Calculated properties

## aminated monoclinic HfO2(001), with 3.8 bridging NH2 and 3.8 bridging OH per nm², surface O atom (bonded to N and 2 Hf; accepting an H bond from O; 0.6 Å below the adsorbate-free surface's top heavy atom) beside reacted ClF3 (split into ClF (with no bond to the surface) and 2 × F (on Hf)), coverage 0.95 per nm²
r2SCAN ΔSCF on r2SCAN+rVV10 geometries results
remark: its lab check passed, but had no case like this; the surface is metastable, as it has a lower form; other products may be lower
O 1s binding energy (referenced to the vacuum level of the adsorbate-free surface, calibrated to one measured line): 537.32 eV
binding energy offset of the oxygen 1s photoemission peak from the substrate's own peak: 2.61 eV
initial-state contribution to the substrate-referenced oxygen 1s binding-energy shift: 1.93 eV
O 1s XPS shift due to final-state effects, measured from the substrate's own peak: 0.68 eV

## α-cristobalite SiO₂ (101) with silanol number α_OH = 4.9 nm⁻² (single silanols), O atom (in C3H9O4Si; bonded to O and C; accepting an H bond from O) of the adsorbed product of the step O-SiMe2(OMe)* + O3 → O-SiMe(OMe)(OOOMe)* (earlier: SiMe2(OMe)2 binds at O-H and loses OMe as MeOH), θ = 0.61 nm⁻²
r2SCAN ΔSCF on r2SCAN+rVV10 geometries results
remark: its lab check passed, but had no case like this; the product may have lower forms
O 1s binding energy (referenced to the vacuum level of the adsorbate-free surface, calibrated to one measured line): 539.91 eV
binding energy offset of the oxygen 1s photoemission peak from the substrate's own peak: 1.94 eV
initial-state contribution to the substrate-referenced oxygen 1s binding-energy shift: 2.30 eV
O 1s XPS shift due to final-state effects, measured from the substrate's own peak: -0.36 eV